DFT results

SiF2CH3* → CH3* + SiF2* on Si/Ti-terminated Ti5Si3(0001); r2SCAN+rVV10//rev-vdW-DF2 (remark: the same calculation in rev-vdW-DF2 missed its lab check; run without spin, with rev-vdW-DF2's change with spin added; the program warned about an electronic state); energy barrier for the surface reaction from the adsorbed initial state 1.73 eV
reaction Al(N(CH3)2)(acac)* → Al(N(CH3)2)* + acac* on Al-terminated NiAl(100), acac: acetylacetonate; r2SCAN+rVV10//rev-vdW-DF2 (remark: the same calculation in rev-vdW-DF2 missed its lab check); energy barrier for the surface reaction from the adsorbed initial state 1.20 eV
reaction Al(C2H5)2(hfac)* → Al(C2H5)2* + hfac* on Al/Cu-terminated η2-CuAl(001) (axes b < c < a), hfac: hexafluoroacetylacetonate; r2SCAN+rVV10//rev-vdW-DF2 (remark: the same calculation in rev-vdW-DF2 missed its lab check; a lower path, on which other bonds change too, may exist; only an estimate, as no saddle converged); energy barrier for the surface reaction from the adsorbed initial state 1.78 eV; TS energy vs. gas-phase reactant -1.34 eV
the reaction CoCp(CO)2* → Co(cyclo[CCHCHCHCH])(CO)2* + H* on Si-terminated CoSi2(111) precovered with 5.4 CH3 per nm², 1.49 nm² cell; optB88-vdW//rev-vdW-DF2 (remark: the same calculation in rev-vdW-DF2 missed its lab check on clean surfaces' barriers; the surface itself rearranges); energy barrier for the surface reaction from the adsorbed initial state 0.93 eV; TS energy vs. gas-phase reactant -0.40 eV